Q: What does r²SCAN give for Mg9In2Sn in P4/mmm?
A: The bulk modulus is 46 GPa.

Q: What does r²SCAN give for RbCu3S2 in C2/m?
A: The formation energy is -0.57 eV/atom.